1. La8Ge5Te in I-4: DFT (r2SCAN) compression modulus 50 GPa
2. ScHfZr4Ge4 in P4/m: DFT (r2SCAN) compression modulus 126 GPa
3. NiSc<sub>2</sub>TiO<sub>6</sub> in R3, No. 146: r²SCAN+U compression modulus 188 GPa
4. Ag2HgSiSe3S in Cm: r²SCAN+rVV10 compression modulus 46 GPa